## dissociation of aqueous [Ge(OH)<sub>2</sub>(H<sub>2</sub>O)] into H⁺ and [Ge(OH)<sub>3</sub>]⁻
ωB97M-V/C-PCM//B3LYP-D4 with no outer waters and a literature proton hydration energy results
remark: the same calculation in ωB97M-V/SMD missed its lab check
pKa at 25 °C: 6.6

## dissociation of aqueous [SnF<sub>2</sub>(H<sub>2</sub>O)] into H⁺ and [SnF<sub>2</sub>(OH)]⁻
ωB97M-V/C-PCM//B3LYP-D4 with no outer waters and a literature proton hydration energy results
remark: the same calculation in ωB97M-V/SMD missed its lab check
pKa at 25 °C: 2.5

## dissociation of aqueous [Cu(C<sub>4</sub>H<sub>4</sub>O<sub>6</sub>)(H<sub>2</sub>O)<sub>3</sub>] into H⁺ and [Cu(C<sub>4</sub>H<sub>3</sub>O<sub>6</sub>)(H<sub>2</sub>O)<sub>3</sub>]⁻, ligand, in any protonation state: L-tartrate
PBE0-D3(BJ)/SMD//B3LYP-D4 with no outer waters and a literature proton hydration energy results
remark: the same calculation in ωB97M-V/SMD missed its lab check; the method's mean absolute error on like measurements is 4.1 log units
pKa at 25 °C: 9.7

## dissociation of aqueous [NbF<sub>4</sub>(OH)(H<sub>2</sub>O)] into H⁺ and [NbOF<sub>4</sub>(H<sub>2</sub>O)]⁻
ωB97M-V/SMD//B3LYP-D4 with 12 explicit outer waters results
remark: this method missed its lab check; the method's mean absolute error on like measurements is 1.6 log units; a species often fell apart among outer waters
pKa at 25 °C: -4.4
standard Gibbs energy of reaction at 25 °C: -25.4 kJ/mol